Simulation summary

InGaZnO4 (amorphous, low density, 5.24 g/cm³), O atom (neighbours Zn at 1.90 Å (which has 4 O), In at 2.04 Å (4 O), In at 2.15 Å (5 O); 2.36 Å from the defect) at an O vacancy holding one H (charge 0; as H on metal; the missing O was bonded to 2 In and 1 Zn; nearest metals In at 1.8 Å, In at 1.9 Å, Zn at 2.2 Å, Zn at 2.5 Å and In at 3.5 Å) by r2SCAN (remark: a learned potential made the glass; this form is never the stable one in HSE06) => net s spin on the atom (in its PAW sphere) 0.005 electrons, net p spin on the atom (in its PAW sphere) 0.081 electrons